Calculated properties

At the a collision-limit estimate on r2SCAN-D4//PBE0-D3(BJ) level, the gas-phase reaction Ir(C5Me5)(C2H4)2 → Ir(C5Me5)(C2H4) + C2H4 (remark: not checked against measurements) shows a log10(k∞,max/s⁻¹) at 200 °C of -2.7, a log10(k∞,max/s⁻¹) at 300 °C of 1.1 and a log10(k∞,max/s⁻¹) at 400 °C of 3.7.